At the DFT (r2SCAN) level, Bi3Ag5Sr (P-3) shows a density of 8.69 g/cm³, an energy above competing phases of 91 meV/atom, a cohesive energy of 2.70 eV/atom and a states at Fermi level of 0.16 per eV per atom.